First-principles data

With r²SCAN, we obtain for Ba2Cu(AsO4)2 [C2/m] (at 600 K) a κph ∥ a of 1.2 W/mK, a lattice thermal conductivity along [010] of 1.4 W/mK and a c-axis lattice thermal conductivity of 1.1 W/mK.
In experiments on V2O5 (Pmmn), the thermal conductivity is 4.4 W/(m K) (298 K). Calculations on zeta-V2O5 (at T = 300 K) with r²SCAN yield a κph ∥ a of 3.0 W/mK, a lattice thermal conductivity along [010] of 7.8 W/mK and a c-axis lattice thermal conductivity of 4.2 W/mK.
With r2SCAN+rVV10, we obtain for Ca2AsI [R-3m] (at 600 K) a κph of 1.2 W/mK, a lattice thermal conductivity κ_pure of isotopically pure material of 1.2 W/mK, a lattice thermal conductivity of a polycrystal with 100 nm grains of 1.0 W/mK, a lattice thermal diffusivity of 0.86 mm²/s, a heat capacity at constant volume (Cv) of 1.35 MJ/(m³ K) and a heat-capacity-weighted anharmonic linewidth (% of frequency) of 4.7.
Calculations on orthorhombic YF3 [Pnma] (at 600 K) with r²SCAN yield a κph ∥ a of 2.8 W/mK, a lattice thermal conductivity along [010] of 2.7 W/mK and a c-axis lattice thermal conductivity of 1.8 W/mK.
Calculations on trigonal copper gallium selenide CuGaSe2 [P3m1] (at T = 300 K) with r²SCAN (remark: metallic, and in good metals electrons carry most of the heat; the lattice part leaves out scattering by electrons, so may be too high) yield a κph ∥ a of 5.4 W/mK, a lattice thermal conductivity along [010] of 5.4 W/mK and a c-axis lattice thermal conductivity of 3.8 W/mK.